[r2SCAN+rVV10 with HSE06 band edges] CuAl2(110) on top of BaMg2Sb2(0001) (remark: this method failed a lab check: a barrier's change between two metals on one substrate): n-type barrier height = 0.643 eV, p-type barrier height = 0.523 eV
[r2SCAN with HSE06 band edges] Rh2Si on AlAs(001) (remark: this method failed a lab check: a barrier's change between two contacts on one III–V crystal; this method failed a lab check: a barrier's change between two nitrides or other such compounds on Si or Ge): n-type barrier height = 0.902 eV, p-type barrier height = 1.09 eV
[r2SCAN+rVV10 with HSE06 band edges] YPd3(111) on top of Mg2Ge(111) (remark: this method failed a lab check: a barrier's change between two metals on one substrate): n-type barrier height = -0.0255 eV, p-type barrier height = 0.447 eV
[r2SCAN with HSE06 band edges] LaSi2 on GaSb(001) (remark: this method failed a lab check: a barrier's change between two contacts on one III–V crystal; this method failed a lab check: a barrier's change between two nitrides or other such compounds on Si or Ge): n-type barrier height = -0.117 eV, p-type barrier height = 0.655 eV
[r2SCAN+rVV10 with HSE06 band edges] Os(0001) on ZnWO4(010) (wolframite structure): n-type barrier height = 0.524 eV
[r2SCAN+rVV10 with HSE06 band edges] P4/nmm CuMnAs(001) on F-43m LiAlSi(100) (remark: this method failed a lab check: a barrier's change between two metals on one substrate): n-type barrier height = 0.243 eV, p-type barrier height = 0.220 eV
[r2SCAN+rVV10 with HSE06 band edges] Sm(0001) on top of YBO3(100) (remark: this method failed a lab check: a barrier's change between two metals on one substrate; 4f levels left out): n-type barrier height = 2.20 eV, p-type barrier height = 4.91 eV
[r2SCAN+rVV10 with HSE06 band edges] Cu(111) on Ca-terminated CaZrO3(010) (orthorhombic perovskite structure): n-type barrier height = 2.23 eV
[r2SCAN+rVV10 with HSE06 band edges] YZn(100) on top of BaCO3(101) (remark: this method failed a lab check: a barrier's change between two metals on one substrate): n-type barrier height = 0.646 eV, p-type barrier height = 5.62 eV
[r2SCAN+rVV10 with HSE06 band edges] Na(110) on top of CdCN2(01-12) (remark: this method failed a lab check: a barrier's change between two metals on one substrate): n-type barrier height = 1.18 eV, p-type barrier height = 2.41 eV
[r2SCAN+rVV10 with HSE06 band edges] Co2Si(001) on top of SiO2(100) [I-42d] (remark: this method failed a lab check: a barrier's change between two metals on one substrate): n-type barrier height = 3.36 eV, p-type barrier height = 4.47 eV
[r2SCAN+rVV10 with HSE06 band edges] Mg(0001) on top of SrZn2As2(0001) (remark: this method failed a lab check: a barrier's change between two metals on one substrate): n-type barrier height = 0.748 eV, p-type barrier height = 0.340 eV
[r2SCAN+rVV10 with HSE06 band edges] Ni(001) on CaSnO3(001) (orthorhombic perovskite structure): n-type barrier height = 0.847 eV
[r2SCAN+rVV10 with HSE06 band edges] Fm-3m Pt(111) on Immm Na2PtO2(011) (remark: this method failed a lab check: a barrier's change between two metals on one substrate): n-type barrier height = 2.39 eV, p-type barrier height = 0.799 eV
[r2SCAN with hybrid band edges] GaN with a ZrO2 overlayer (remark: a learned potential made the glass; this method failed a lab check: barrier for electrons): electron barrier from GaN into ZrO2 = 1.15 eV [measured: the interface of GaN with ZrO2: conduction band offset = 1.2 eV (ZrO2's edge is the higher, film, ZrO2 by atomic layer deposition, XPS)]
[r2SCAN+rVV10 with HSE06 band edges] Fm-3m Ca(110) on Pna21 CdP2(100) (remark: this method failed a lab check: a barrier's change between two metals on one substrate): n-type barrier height = 0.482 eV, p-type barrier height = 1.64 eV